Simulation summary

r2SCAN molecular dynamics gives a recoiling C atom in SiC in P63mc (4H polytype, on one of the polytype's inequivalent sites, bonded to 4 Si, 192-atom cell at 0 K, kicked along [0.01 0.04 -0.05 1], 69° from pointing at a bonded neighbour, on a line that passes 0.1 Å from the Si atom 3.1 Å ahead, one trajectory after a recoil of 81 eV) a residual C vacancy count of 1, a residual Si vacancy count of 0.00, a number of displaced atoms remaining (interstitial, off-site or antisite) of 3, a number of replacement atoms (excluding antisites) of 0.00 and a distance between the initial and final positions of the primary knock-on atom (PKA) of 0.0 angstrom.